Computed values

formula & symmetry & method & largest sphere-integrated spin magnetisation [μ_B] \\
\hline
CoNSe & C2/m, no. 12 & r²SCAN+rVV10 & 1.82 \\